Calculated properties

We ran r2SCAN+rVV10 on the (11-20) surface of RaPbTeO6 (P312) (11.0 Å film) and found that its VBM depth below vacuum is 7.13 eV.